Simulation summary

Mo2S3Se (P-3m1)
functional: MACE-MPA-0+D3(BJ) (machine-learned potential)
V/N: 18.4 Å3/atom